Computed values

low-density a-InGaZnO4 (ρ = 4.75 g/cm³), Zn atom (bonded to 4 O; 3.83 Å from the defect) at an O vacancy holding one H (charge -1; as H on metal; the missing O was bonded to 2 In, 1 Ga and 1 Zn; nearest metals Zn at 2.1 Å, Ga at 2.2 Å, In at 2.6 Å, Ga at 3.2 Å and In at 3.2 Å) by HSE06 on r2SCAN geometries (remark: such values missed their lab check; a learned potential made the glass; it may ionize in a larger cell; metals trap two of the electrons, and in HSE06 such forms are almost never as stable as charge +1; includes a lasting rearrangement of the glass) => quadrupole coupling C_Q of ⁶⁷Zn 29.5 MHz